We ran r2SCAN on LaRh4H6 in P-6m2 and found that its formation energy is -0.2 eV/atom.
When RbClF2 in R-3m is calculated with r²SCAN+rVV10, the magnetic moment is 0.0 μB/atom.